First-principles data

| Compound | Space group | Case | Method | Remark | Result |
|---|---|---|---|---|---|
| the gas-phase dissociative electron attachment e⁻ + VOBr2 → VOBr⁻ + Br | - | - | CCSD(T)//ωB97X-D3(BJ) | not checked against measurements; some of this molecule's thresholds have a large triples correction | thermochemical threshold at 0 K 1.77 eV |
| L12 ZrIr3 | Pm-3m | - | TASK | not checked against measurements | ballistic conductance per unit area across the (001) plane 0.914 ×10¹⁵ S/m²; ballistic conductance per unit area across the (110) plane 0.890 ×10¹⁵ S/m²; ballistic conductance per unit area across the (111) plane 0.902 ×10¹⁵ S/m²; orientation-averaged ballistic conductance per unit area 0.903 ×10¹⁵ S/m² |
| the reaction IrF* → Ir* + F* on Ir(211) precovered with 7.3 CO per nm² | - | 1.09 nm² cell | optB88-vdW//rev-vdW-DF2 | this method puts whole depositions too far uphill; the layer rearranges into a higher form than its reference, and a lower one may exist; the layer rearranges into a lower form than its reference; the layer has a lower arrangement that the search missed | ΔE of reaction with adsorbates at infinite separation 0.60 eV |
| YPb3 | Pm-3m | r2SCAN structure | r2SCAN + SOC + Boltzmann transport with a constant mean free path | the same calculation in r2SCAN missed its lab check | n_H(295 K) from the magnitude of the mean Hall coefficient 0.785 ×10²² cm⁻³; Hall mobility at 295 K divided by the mean free path in nm 6.00 cm²/Vs |
| baddeleyite (zirconia) | - | Zr_i, charge +1, spin 1/2, about C1 symmetry, nucleus: O with 4 Zr at 2.13 to 2.28 Å, 3.41 Å from the atom with the most spin | HSE06 hybrid DFT | - | p contribution to the site's PAW-sphere spin magnetisation 0.009 electrons |
| C–F bond scission of adsorbed CF to C* and F* on Rh(211) | - | - | harmonic transition-state theory on r2SCAN+rVV10//rev-vdW-DF2 | the same calculation in rev-vdW-DF2 missed its lab check on barriers; the slab's lower magnetic state isn't used | log10 of the forward rate coefficient in s⁻¹ at 200 °C 6.1; log10 of the forward rate coefficient in s⁻¹ at 300 °C 7.4; log10 of the forward rate coefficient in s⁻¹ at 400 °C 8.2; lg(k_rev/s⁻¹) at 300 °C, site-normalised, unit coverages -0.4 |
| tetragonal (P42/nmc) HfO2 | - | clamped to the polar phase's (001) plane at -2% biaxial strain, in its own lowest orientation | DFT (PBEsol) | not checked against measurements | average high-frequency dielectric constant ε_∞ 5.19 |
| B-doped wurtzite GaN with B on 4.17% of cation sites | - | zero stress, one Ga46B2N48 special quasirandom structure (SQS) | DFT-LDA | not checked against measurements | piezoelectrically stiffened longitudinal sound velocity along the c axis 8.26 km s⁻¹ |
| (10-14) surface of CoCl2 | - | reaction Co(PEt3)* + PEt3(g) → Co(PEt3)2* at a top Co atom (originally bonded to 5 Cl), in-plane supercell area: 1.49 nm2 | r2SCAN+rVV10 | not checked against measurements; another spin state is close in energy; crowded by its periodic images | reaction energy for uptake of the ligand -0.68 eV |
| beta-gallium oxide | - | Br_i, in the lowest-energy configuration along its migration path | HSE06 hybrid DFT | not checked against measurements | min eig(P_ij), elastic dipole tensor, q = +1, E_F − E_VBM = 0 (positive for expansion) 19.8 eV; P_2 (principal elastic dipole components ordered P_1 ≤ P_2 ≤ P_3, positive = expansive), q = +1, E_F = E_VBM 21.6 eV; maximum eigenvalue of the elastic dipole tensor P_ij for q = +1 and E_F = E_VBM (positive = expansive) 41.6 eV |
| the aqueous cleavage of the Si-O bond of Si(OH)-O at a corner of the cube Si8O12, whose other corners bear H (a cluster model of SiO2) by F⁻ | - | 3 further explicit waters, etchant at 1 mol/L, associative path | ωB97M-V/C-PCM//B3LYP-D4 | this method missed its lab check | ΔG(separated reactants → reactant complex) at 25 °C -13.3 kJ mol⁻¹; activation free energy from the separated reactants to the first transition state (Si–F bond formation) at 25 °C 109.2 kJ mol⁻¹; free energy ΔG of the reaction intermediate referenced to infinitely separated reactants (adduct, 25 °C) -5.0 kJ mol⁻¹; G(TS2) − G(separated reactants) for the Si–O bond-breaking step at 25 °C 54.4 kJ mol⁻¹; G_rel of the product complex (25 °C, reference: infinitely separated reactants) 20.9 kJ mol⁻¹ |
| gaseous tert-butanethiol (tBuSH) | - | C atom (bonded to 3 H and C; one of 3 alike), isolated molecule | r2SCAN ΔSCF on r2SCAN+rVV10 geometries | - | C 1s BE (vs. E_vac, one-point calibration to experiment) 290.59 eV; XPS chemical shift of C 1s vs. C bonded to 4 H in CH4(g) -0.25 eV; initial-state term of ΔE_B(C 1s) relative to C attached to 4 H in CH4 gas 0.48 eV; final-state relaxation contribution to the C 1s chemical shift from carbon bonded to 4 hydrogen atoms in the free CH4 molecule -0.73 eV |